DFT results

[RPBE on rescaled r2SCAN geometries] hexagonal MoP (molybdenum monophosphide) in P-6m2, substrate-free layer, 1.43 nm thick, parallel to the (0001) plane, 9-atomic-layer slab, Mo termination on both surfaces, 300 K, current ∥ [1-100] (remark: not checked against measurements): ballistic conductance per width (Fermi level shifted by -0.2 eV) = 13.8 G₀/nm, ballistic conductance per width (Fermi level shifted by -0.1 eV) = 12.3 G₀/nm, ballistic conductance per width (Fermi level shifted by +0.1 eV) = 10.2 G₀/nm, ballistic conductance per width (Fermi level shifted by +0.2 eV) = 10.9 G₀/nm
[r2SCAN+rVV10 on rescaled r2SCAN geometries] cubic IrAl in Pm-3m, O bound to the Ir vacancy, O with 4 Al and 1 Ir neighbors, including Ir vacancy formation, chemical potentials from gaseous O2 for O and the pure element for Ir (remark: not checked against measurements; the real crystal is probably full of vacancies, unlike this ideal one): solution energy (without zero-point energy) = -1.13 eV, solution energy (with zero-point energy from r2SCAN) = -1.11 eV
[ωB97X-D3(BJ)] reactant complex of the gas-phase reaction Si(CH3)3(N(CH3)2) + Si(OH)(OSiH3)3 → Si(CH3)3(OSi(OSiH3)3) + HN(CH3)2, singlet; second reactant: a molecular model of a lone silanol; surface modeled: silica: H-N distance (bond that the reaction forms) = 1.73 Å, H-N Mayer bond order (bond that the reaction forms) = 0.12
[rev-vdW-DF2//r2SCAN+rVV10] clean Pt(111) surface, reaction BuSH → SBu* + H* (by S-H scission; BuSH = butanethiol), 1.07 nm² of surface per supercell (remark: not checked against measurements; its electronic state is in doubt): reaction energy (from the separated reactants to the adsorbed products) = -2.22 eV
[optB88-vdW//rev-vdW-DF2] dissociation of adsorbed CHNH into adsorbed CH and NH on the Si-terminated TaSi2(10-12) surface (remark: the same calculation in rev-vdW-DF2 missed its lab check): activation barrier from the adsorbed reactant = 0.51 eV
[a collision-limit estimate on CCSD(T)//PBE0-D3(BJ) with Lindemann falloff] the gas-phase reaction WBr5 → WBr4 + Br (remark: not checked against measurements; spin-orbit coupling is treated only roughly): log10 of an upper bound on the rate constant in s⁻¹ (300 °C, in 100 Pa of N2) = -1.4
[scalar-relativistic LDA] an isolated pair of neutral Ne atoms, lowest electronic state found, head-on collision, by centre-of-mass energy (remark: the same calculation in r2SCAN missed its lab check on noble gases' repulsion below 80 eV): distance of closest approach (at 1000 eV) = 0.3072 Å, distance of closest approach (at 3000 eV) = 0.176 Å
[B2GP-PLYP-D3(BJ)//ωB97X-D3(BJ)] the gas-phase dissociation InF2(OH) → InF(OH) + F (remark: not checked against measurements): bond dissociation energy at 0 K = 4.41 eV